Calculated properties

rock salt-type GaN:Be,Ge (8.33% Be, 8.33% Ge, relative to all cations), σ = 0, single SQS configuration, Ga40Be4Ge4N48 / DFT (LDA) (remark: not checked against measurements) / lattice constant a: 4.173 Å
gaseous AlMePh, name: methyl(phenyl)aluminium / binary-encounter-Bethe (BEB) theory on G0W0 levels//ωB97X-D3(BJ) (remark: this method missed its lab check) / peak total electron-impact ionization cross section: 21.3 Å²